Computed values

Hf4Ir [Ibam] by DFT (PBEsol) => density 14.58 g/cm³, mean distance to the nearest neighbour 2.751 Å, lattice constant a 5.930 Å, lattice constant b 12.98 Å, lattice constant c 5.366 Å, mean distance from the Ir site to its 10 nearest neighbours 2.751 Å
MnSi [Pm-3m] by r2SCAN meta-GGA => density 6.514 g/cm³, mean distance to the nearest neighbour 2.396 Å, lattice constant a 2.766 Å, mean distance from the Mn site to its 8 nearest neighbours 2.396 Å; vs measured: MnSi (cubic, P213): density = 5.9 g/cm³
ordered Ta0.5Nb0.5C [P-3m1] by r2SCAN meta-GGA => density 9.416 g/cm³, mean distance to the nearest neighbour 2.140 Å, lattice constant a 3.706 Å, lattice constant c 8.835 Å, mean distance from the C site to its 4 nearest neighbours 2.154 Å
RuAgCo [Pmm2] by r2SCAN meta-GGA => density 10.45 g/cm³, mean distance to the nearest neighbour 2.621 Å, lattice constant a 2.730 Å, lattice constant b 3.777 Å, lattice constant c 8.259 Å, mean distance from the Ag site to its 12 nearest neighbours 2.738 Å
La2FeScSe6 [Fm-3m] by DFT (PBEsol) => density 6.210 g/cm³, mean distance to the nearest neighbour 2.560 Å, lattice constant a 9.697 Å, mean distance from the Sc site to its 6 nearest neighbours 2.534 Å
BaSrHgSi [F-43m] by r2SCAN meta-GGA => density 5.915 g/cm³, mean distance to the nearest neighbour 3.458 Å, lattice constant a 7.986 Å, mean distance from the Si site to its 8 nearest neighbours 3.458 Å
CdSrSc4O8 [P-31m] by HSE06 hybrid DFT => density 3.677 g/cm³, mean distance to the nearest neighbour 2.060 Å, lattice constant a 5.748 Å, lattice constant c 8.017 Å, mean distance from the Cd site to its 12 nearest neighbours 3.161 Å
Nb5Co2 [I4/mmm] by r2SCAN meta-GGA => density 8.754 g/cm³, mean distance to the nearest neighbour 2.660 Å, lattice constant a 3.218 Å, lattice constant c 21.34 Å, mean distance from the Co site to its 14 nearest neighbours 2.818 Å
KBi2NbO6 [C2/m] by r2SCAN meta-GGA => density 6.847 g/cm³, mean distance to the nearest neighbour 2.098 Å, lattice constant a 12.67 Å, lattice constant b 5.666 Å, lattice constant c 9.155 Å, β of the conventional cell 107.5 °
Pd4Cu3Ga [I4/mmm] by r2SCAN meta-GGA => density 10.59 g/cm³, mean distance to the nearest neighbour 2.588 Å, lattice constant a 4.244 Å, lattice constant c 11.95 Å, mean distance from the Ga site to its 14 nearest neighbours 2.767 Å
Ti3GaC [Pm-3m], biaxial ε∥ = -1.5%, (001) plane by r2SCAN meta-GGA => density 5.376 g/cm³, mean distance to the nearest neighbour 2.220 Å, shortest distance from Ti to its first shell of neighbours 2.042 Å, longest distance from Ti to its first shell of neighbours 2.087 Å, strain normal to the (001) plane 0.654 %
Co [R-3m] by r2SCAN meta-GGA => density 9.188 g/cm³, mean distance to the nearest neighbour 2.469 Å, lattice constant a 2.469 Å, lattice constant c 18.15 Å, mean distance from the Co site to its 12 nearest neighbours 2.470 Å; vs measured: Co (α, hcp, P63/mmc): density = 8.9 g/cm³ (293 K)
CoGe [P63/mmc], started as wurtzite by r2SCAN meta-GGA => density 6.822 g/cm³, mean distance to the nearest neighbour 2.300 Å, lattice constant a 4.009 Å, lattice constant c 4.601 Å, shortest distance from Co to another atom 2.300 Å; vs measured: CoGe (Ni3Sn4 type, C2/m): density = 8.24 g/cm³ (pycnometric)
CuCoAl [P-62m] by DFT (PBEsol) => density 7.000 g/cm³, mean distance to the nearest neighbour 2.457 Å, lattice constant a 6.879 Å, lattice constant c 2.596 Å, mean distance from the Cu site to its 13 nearest neighbours 2.603 Å
Ba6CdAu [I4/mmm] by r2SCAN meta-GGA => density 4.749 g/cm³, mean distance to the nearest neighbour 3.700 Å, lattice constant a 5.938 Å, lattice constant c 22.47 Å, mean distance from the Cd site to its 8 nearest neighbours 3.533 Å
Ag5Cu2Au [Amm2] by r2SCAN meta-GGA => density 11.19 g/cm³, mean distance to the nearest neighbour 2.698 Å, lattice constant a 5.852 Å, lattice constant b 5.828 Å, lattice constant c 15.03 Å
TiIr2B4 [Immm] by r2SCAN meta-GGA => density 11.84 g/cm³, mean distance to the nearest neighbour 2.009 Å, lattice constant a 3.177 Å, lattice constant b 3.310 Å, lattice constant c 12.69 Å, mean distance from the Ir site to its 7 nearest neighbours 2.275 Å
TlZnI3 [C2/m] by r²SCAN+rVV10 => density 5.676 g/cm³, mean distance to the nearest neighbour 2.765 Å, lattice constant a 13.20 Å, lattice constant b 10.49 Å, lattice constant c 5.502 Å, β of the conventional cell 90.25 °
Hf5RhNi4 [P4/mmm] by r2SCAN meta-GGA => density 12.79 g/cm³, mean distance to the nearest neighbour 2.736 Å, lattice constant a 3.174 Å, lattice constant c 15.85 Å, mean distance from the Ni site to its 8 nearest neighbours 2.736 Å
pyrite-type SiN2, biaxial ε∥ = +2.4%, (001) plane by HSE06 hybrid DFT => density 4.152 g/cm³, mean distance to the nearest neighbour 1.601 Å, shortest distance from N to its first shell of neighbours 1.465 Å, longest distance from N to its first shell of neighbours 1.465 Å, strain normal to the (001) plane -0.834 %
ordered Cu2Te0.5Se2.5 [I4/m] by r2SCAN meta-GGA => density 6.924 g/cm³, mean distance to the nearest neighbour 2.566 Å, lattice constant a 8.292 Å, lattice constant c 5.418 Å, mean distance from the Cu site to its 6 nearest neighbours 2.629 Å
Rb2Na2Li2SbP [Pm] by DFT (PBEsol) => density 2.543 g/cm³, mean distance to the nearest neighbour 2.841 Å, lattice constant a 6.423 Å, lattice constant b 5.505 Å, lattice constant c 7.115 Å, β of the conventional cell 95.44 °
Hf3Al [Pm-3n] by r2SCAN meta-GGA => density 11.40 g/cm³, mean distance to the nearest neighbour 2.817 Å, lattice constant a 5.472 Å, mean distance from the Hf site to its 14 nearest neighbours 3.180 Å
AgAu3In [P-1] by DFT (PBEsol) => density 14.40 g/cm³, mean distance to the nearest neighbour 2.775 Å, lattice constant a 5.262 Å, lattice constant b 5.464 Å, lattice constant c 7.288 Å, mean distance from the Au site to its first shell of neighbours 2.931 Å
CsGeO6Br [P312] by r2SCAN meta-GGA => density 4.442 g/cm³, mean distance to the nearest neighbour 1.953 Å, lattice constant a 4.898 Å, lattice constant c 6.862 Å
LaAgBiF [P4/nmm] by r2SCAN meta-GGA => density 8.833 g/cm³, mean distance to the nearest neighbour 2.788 Å, lattice constant a 4.368 Å, mean distance from the Bi site to its 4 nearest neighbours 2.936 Å
BPH5Br [Cmc21] by HSE06+D3 => density 1.803 g/cm³, mean distance to the nearest neighbour 1.407 Å, lattice constant a 7.734 Å, lattice constant b 6.555 Å, lattice constant c 9.211 Å, mean distance from the P site to its 3 nearest neighbours 1.401 Å
Mn2Pd3Al [P4mm], no spin by DFT (PBEsol) => density 9.647 g/cm³, mean distance to the nearest neighbour 2.565 Å
SnHg2ZnTe4 [R3m] by r2SCAN meta-GGA => density 8.104 g/cm³, mean distance to the nearest neighbour 2.972 Å, lattice constant a 4.292 Å, lattice constant c 42.22 Å, mean distance from the Sn site to its 6 nearest neighbours 3.074 Å
RePt6Zn [P4/mmm] by r2SCAN meta-GGA => density 19.72 g/cm³, mean distance to the nearest neighbour 2.745 Å, lattice constant a 3.912 Å, lattice constant c 7.825 Å, mean distance from the Re site to its 12 nearest neighbours 2.747 Å
IrCu5 [Cmmm] by DFT (PBEsol) => density 11.87 g/cm³, mean distance to the nearest neighbour 2.518 Å, lattice constant a 3.694 Å, lattice constant b 10.62 Å, lattice constant c 3.638 Å, mean distance from the Cu site to its 12 nearest neighbours 2.560 Å
Cu3PtZn [C2/c] by r2SCAN meta-GGA => density 11.80 g/cm³, mean distance to the nearest neighbour 2.582 Å, lattice constant a 4.541 Å, lattice constant b 13.11 Å, lattice constant c 4.555 Å, β of the conventional cell 110.5 °